DFT results

Q: What does HSE06 give for an O vacancy with added NH near the interface of amorphous SiO2 on amorphous InGaZnO4 (model 2) (1.3 Å into the amorphous InGaZnO4 from interface 2) (remark: one site in one model; a lower structure may be missing; includes a wider rearrangement of the stack; its depth differs with its charge; not checked against measurements)?
A: The binding energy (positive if bound) relative to a free NH radical (charge +2 before and after) is 1.64 eV.